We ran LAK on r²SCAN geometries on an O atom (bonded to 1 In, 1 Ga and 1 Zn; 3.58 Å from the defect) at an O vacancy (charge 0; the missing O was bonded to 2 In and 1 Ga; nearest metals In at 1.5 Å, In at 2.0 Å, Ga at 2.1 Å, Ga at 3.2 Å and Zn at 3.4 Å) in amorphous phase of In-Ga-Zn-O with 2:1:2 cation stoichiometry (remark: such values missed their lab check; a learned potential made the glass) and found that its ¹⁷O quadrupolar coupling constant C_Q is -3.31 MHz.
We ran r2SCAN on an O atom (bonded to 3 Ga; 2.62 Å from the defect) at an O vacancy holding one H (charge -1; as H on metal; the missing O was bonded to 1 In and 2 Ga; nearest metals Ga at 1.6 Å, In at 1.7 Å, Ga at 2.1 Å, Ga at 3.2 Å and Ga at 3.8 Å) in indium gallium oxide (amorphous, 1 In per 2 Ga) (remark: such values missed their lab check; a learned potential made the glass; metals trap two of the electrons, and in HSE06 such forms are almost never as stable as charge +1) and found that its ¹⁷O quadrupolar coupling constant C_Q is 4.59 MHz and its electric field gradient asymmetry parameter is 0.46.
We ran r2SCAN on an O atom (bonded to 1 In, 1 Ga and 1 Zn; 2.81 Å from the defect) at an O vacancy (charge 0; the missing O was bonded to 2 In and 2 Zn; nearest metals Zn at 1.4 Å, In at 1.8 Å, Zn at 2.3 Å, In at 3.1 Å and Zn at 3.2 Å) in amorphous phase of In-Ga-Zn-O with 1:3:2 cation stoichiometry (remark: such values missed their lab check; a learned potential made the glass; the sign means little, as η is near 1) and found that its ¹⁷O quadrupolar coupling constant C_Q is 4.82 MHz and its electric field gradient asymmetry parameter is 0.95.
We ran r²SCAN with semicore states on an O atom (bonded to 3 In and 1 Ga at 1.84 to 2.51 Å) in indium gallium oxide (amorphous, 2 In per 1 Ga) (defect-free, melt-quenched sample 8) (remark: such values missed their lab check; a learned potential made the glass) and found that its ¹⁷O quadrupolar coupling constant C_Q is -3.19 MHz.
When an O atom (bonded to 3 In; 3.29 Å from the defect) at an O vacancy (charge 0; the missing O was bonded to 4 In; nearest metals In at 1.7 Å, In at 2.0 Å, In at 2.5 Å, In at 2.9 Å and Zn at 3.7 Å) in amorphous phase of In-Ga-Zn-O with 10:1:1 cation stoichiometry is calculated with r2SCAN (remark: such values missed their lab check; a learned potential made the glass; the sign means little, as η is near 1), the ¹⁷O quadrupolar coupling constant C_Q is 2.66 MHz and the electric field gradient asymmetry parameter is 0.96.
We ran HSE06 on r²SCAN geometries on an O atom (bonded to 3 In and 1 Zn; 2.89 Å from the defect) at an O vacancy holding two H (charge 0; as two H on metals; the missing O was bonded to 3 In; nearest metals In at 2.1 Å, In at 2.2 Å, In at 2.2 Å, In at 3.0 Å and In at 3.4 Å) in amorphous phase of In-Ga-Zn-O with 4:1:1 cation stoichiometry (remark: such values missed their lab check; a learned potential made the glass) and found that its ¹⁷O quadrupolar coupling constant C_Q is -2.89 MHz.
When an O atom (bonded to 4 In; 3.38 Å from the defect) at an O vacancy with one H 3.8 Å away (charge -1; as H on metal; the missing O was bonded to 1 Ga and 2 Zn; the metals nearest to the vacant site are In at 1.6 Å, In at 1.8 Å, Zn at 1.9 Å, Zn at 3.5 Å and In at 3.6 Å) in amorphous phase of In-Ga-Zn-O with 5:1:3 cation stoichiometry is calculated with r2SCAN (remark: such values missed their lab check; a learned potential made the glass; it may ionize in a larger cell; metals trap two of the electrons, and in HSE06 such forms are almost never as stable as charge +1), the ¹⁷O quadrupolar coupling constant C_Q is 1.47 MHz and the electric field gradient asymmetry parameter is 0.45.
When an O atom (bonded to 2 In and 2 Zn; 3.83 Å from the defect) at interstitial H (charge -1; as H on metal; nearest metals Zn at 1.9 Å, In at 1.9 Å, Zn at 2.1 Å, Zn at 2.2 Å and In at 3.4 Å) in amorphous In-Ga-Zn oxide (In:Ga:Zn = 2:1:3) is calculated with LAK on r²SCAN geometries (remark: such values missed their lab check; a learned potential made the glass; usually not the lowest form at this charge; includes a lasting rearrangement of the glass), the ¹⁷O quadrupolar coupling constant C_Q is 2.30 MHz.